First-principles data

compound  system  theory  remark  result
CoH(PF3)4 adsorbed on Co/Si-terminated CoSi(100) precovered with 5.1 P per nm²  1.56 nm² cell  rev-vdW-DF2  this method missed its lab check on clean surfaces  energy of adsorption (negative = exothermic) -0.55 eV; adsorption energy penalty vs. the clean surface (positive = weaker binding) 0.17 eV
BCl<sub>3</sub>/F-covered AlN(0001), 3 F per 4 top Al  coverage 1.00 per nm², intact  rev-vdW-DF2//r2SCAN+rVV10  not checked against measurements; the slab has an unscreened polarization field; a bond of the surface opens  adsorption energy, defined as E(adsorbate/surface) − E(surface) − E(free adsorbate) -1.72 eV
Al(N(CH3)2)3 adsorbed on Al-terminated RuAl(100) precovered with 11.2 F per nm²  1.61 nm² cell  rev-vdW-DF2  this method missed its lab check on clean surfaces; the layer rearranges into a higher form than its reference, and a lower one may exist; the search may have missed a lower arrangement of the layer  energy of adsorption (negative = exothermic) -3.35 eV
CH3NCH2 adsorbed on Pt(111)  -  RPBE//rev-vdW-DF2  the same calculation in rev-vdW-DF2 missed its lab check  energy of adsorption (negative = exothermic) -0.46 eV; formation energy w.r.t. CH<sub>4</sub>(g) + NH<sub>3</sub>(g) + H<sub>2</sub>(g) 2.86 eV
Al(CH3CH(CH2)CH3)3 adsorbed on Al/Ni-terminated NiAl(110) precovered with 1.2 iPr-amd per nm²  1.64 nm² cell, iPr-amd: N,N'-diisopropylacetamidinate  rev-vdW-DF2  this method missed its lab check on clean surfaces; it may split as it lands  energy of adsorption (negative = exothermic) -0.55 eV
CO<sub>2</sub> adsorbate on θ-TaN(0001) with 100% NH occupancy of the next N layer sites  coverage 1.12 per nm², intact  rev-vdW-DF2  not checked against measurements; an idealized termination  adsorption energy, defined as E(adsorbate/surface) − E(surface) − E(free adsorbate) -0.15 eV
Ir(acac)(CO)<sub>2</sub> on Ir(111) pre-covered with 15.5 Zn atoms per nm²  1.61 nm² cell, acac: acetylacetonate  rev-vdW-DF2  this method missed its lab check on clean surfaces  energy of adsorption (negative = exothermic) -0.87 eV
TiBr<sub>4</sub> on Al-terminated Al<sub>3</sub>Ti(110) with 5.7 preadsorbed C<sub>2</sub>H<sub>5</sub> per nm²  1.4 nm² cell  r2SCAN+rVV10//rev-vdW-DF2  the same calculation in rev-vdW-DF2 missed its lab check on clean surfaces  energy of adsorption (negative = exothermic) -0.42 eV
NH<sub>2</sub> adsorbed on a bare anatase TiO<sub>2</sub>(001) slab  coverage 0.78 per nm², intact  HSE06-D3//r2SCAN+rVV10  not checked against measurements; the real surface's reconstruction is left out; the surface is metastable, as it has a lower form; a bond of the surface opens  adsorption energy, defined as E(adsorbate/surface) − E(surface) − E(free adsorbate) -1.69 eV
C<sub>2</sub>H<sub>6</sub> on an initially clean (110) surface of In<sub>0.5</sub>Ga<sub>0.5</sub>As  coverage 0.69 per nm², intact  ωB97M-V//r2SCAN+rVV10  the same calculation in r2SCAN+rVV10 missed its lab check; the alloy is an ordered stand-in  adsorption energy, defined as E(adsorbate/surface) − E(surface) − E(free adsorbate) -0.34 eV
PH3 adsorbed on fluorinated bixbyite Y2O3(111), with 9.3 F per nm²  coverage 0.52 per nm², intact  r2SCAN+rVV10  not checked against measurements; one of several forms of this termination  adsorption energy, defined as E(adsorbate/surface) − E(surface) − E(free adsorbate) -0.51 eV
Cu(Me-amd) adsorbed on Al/Cu-terminated η2-CuAl(001) (axes b < c < a)  Me-amd: N,N'-dimethylacetamidinate  optB88-vdW//rev-vdW-DF2  the same calculation in rev-vdW-DF2 missed its lab check  energy of adsorption (negative = exothermic) -4.60 eV; formation energy w.r.t. Cu(s) + CH<sub>4</sub>(g) + NH<sub>3</sub>(g) + H<sub>2</sub>(g) 2.80 eV
Ru(acac)3 on Ru(10-15) with 8.9 preadsorbed H atoms per nm²  1.69 nm² cell, acac: acetylacetonate  optB88-vdW//rev-vdW-DF2  the same calculation in rev-vdW-DF2 missed its lab check on clean surfaces  energy of adsorption (negative = exothermic) -3.49 eV; adsorption energy penalty vs. the clean surface (positive = weaker binding) 2.14 eV
SiH3Cl adsorbed on Si-terminated IrSi(011) (axes b < a < c) precovered with 19.1 Ir per nm²  1.57 nm² cell  optB88-vdW//rev-vdW-DF2  the same calculation in rev-vdW-DF2 missed its lab check on clean surfaces; it may split as it lands  energy of adsorption (negative = exothermic) -0.66 eV
EtOH adsorbed on fluorinated MgO(111), with 13.1 bridging F per nm²  coverage 1.09 per nm², intact  HSE06-D3//r2SCAN+rVV10  not checked against measurements  adsorption energy, defined as E(adsorbate/surface) − E(surface) − E(free adsorbate) -0.31 eV
SiH<sub>2</sub>Cl<sub>2</sub> on the Si-terminated (10-12) surface of NbSi<sub>2</sub> precovered with 16.3 F/nm²  1.53 nm² cell  RPBE//rev-vdW-DF2  the same calculation in rev-vdW-DF2 missed its lab check on clean surfaces; the surface itself rearranges; the layer rearranges into a lower form than its reference; it may split as it lands; may include a further rebuilding of the surface  energy of adsorption (negative = exothermic) 0.27 eV
Al(CH3)2Cl adsorbed on Al-terminated Al3Ta(110) precovered with 8.6 Cl per nm²  1.4 nm² cell  RPBE//rev-vdW-DF2  the same calculation in rev-vdW-DF2 missed its lab check on clean surfaces; the surface itself rearranges; an adsorbed state may be short-lived; the layer has a lower arrangement that the search missed; may include a further rebuilding of the surface  energy of adsorption (negative = exothermic) 2.56 eV; adsorption energy penalty vs. the clean surface (positive = weaker binding) 3.19 eV
AlH2(hfac) adsorbed on Al/Cu-terminated θ-CuAl2(101)  hfac: hexafluoroacetylacetonate  r2SCAN+rVV10//rev-vdW-DF2  the same calculation in rev-vdW-DF2 missed its lab check  energy of adsorption (negative = exothermic) -2.38 eV; energy of formation from Al(s), H<sub>2</sub>O(g), CH<sub>4</sub>(g), HF(g) and H<sub>2</sub>(g) 7.20 eV
AlH(CH<sub>3</sub>)<sub>2</sub> on Al/Ir-terminated IrAl(110) with 3.9 preadsorbed Al atoms/nm²  1.02 nm² cell  rev-vdW-DF2  this method missed its lab check on clean surfaces; it may split as it lands  energy of adsorption (negative = exothermic) -1.79 eV
SiHCl<sub>3</sub> adsorbed on Si-terminated PtSi(011) (axes b < a < c) precovered with 17.7 Pt per nm²  1.58 nm² cell  optB88-vdW//rev-vdW-DF2  the same calculation in rev-vdW-DF2 missed its lab check on clean surfaces; an adsorbed state may be short-lived; it may split as it lands  energy of adsorption (negative = exothermic) -0.73 eV
MoF<sub>6</sub> on a free-standing WS<sub>2</sub> monolayer  coverage 0.72 per nm², intact  rev-vdW-DF2//r2SCAN+rVV10  not checked against measurements; the gap nearly closes, so it's sensitive to the cell and method  adsorption energy, defined as E(adsorbate/surface) − E(surface) − E(free adsorbate) -0.29 eV
GaEt3 adsorbed on Si(111), with one Cl on each top Si atom  coverage 0.87 per nm², intact  ωB97M-V//r2SCAN+rVV10  not checked against measurements  adsorption energy, defined as E(adsorbate/surface) − E(surface) − E(free adsorbate) -0.60 eV
SiH<sub>2</sub>Cl<sub>2</sub> adsorbed on H-terminated Ge(110), with one H on each top Ge atom  coverage 0.74 per nm², intact  r2SCAN+rVV10  not checked against measurements  adsorption energy, defined as E(adsorbate/surface) − E(surface) − E(free adsorbate) -0.27 eV
atomic Cl on Ni<sub>2</sub>Si(100) (δ phase, axes b < a < c, Ni-terminated) precovered with 11.5 H per square nanometre  1.05 nm² cell  RPBE//rev-vdW-DF2  the same calculation in rev-vdW-DF2 missed its lab check on clean surfaces; the layer rearranges into a higher form than its reference, and a lower one may exist  energy of adsorption (negative = exothermic) -2.48 eV; adsorption energy penalty vs. the clean surface (positive = weaker binding) 0.60 eV